{"compound": "BaPt2AlSn", "space_group": "P21/m", "method": "r²SCAN", "bare Drude plasma energy [eV]": 3.96, "smallest eigenvalue of the unscreened plasma frequency tensor [eV]": 3.33, "position of the lowest plasmon resonance [eV]": 11.91, "plasmonic quality factor −ε_1/ε_2 at 633 nm": 0.44, "fraction of incident sunlight absorbed by an opaque specimen [%]": 38, "T_vis of a 10 nm film [%]": 35}
{"compound": "orthorhombic Sn3TeS2", "space_group": "Immm, No. 71", "method": "r2SCAN+rVV10", "ε_2 at 3 eV excluding the intraband (Drude) term": 19, "ε_2 at 5 eV excluding the intraband (Drude) term": 4.7}
{"compound": "monoclinic PdSiSb", "space_group": "P21/c, No. 14", "method": "r²SCAN", "remark": "metallic, and in good metals electrons carry most of the heat", "K/μ": 1.97, "longitudinal wave velocity [km/s]": 5.06, "transverse sound velocity [km/s]": 2.78, "average sound velocity [km/s]": 3.10, "Debye temperature [K]": 342, "minimum lattice thermal conductivity [W/mK]": 0.81}
{"compound": "RaV(PO4)2", "space_group": "C2/m", "method": "r2SCAN+U", "magnitude of the V spin magnetic moment with spin-orbit coupling [Bohr magnetons]": 0.80}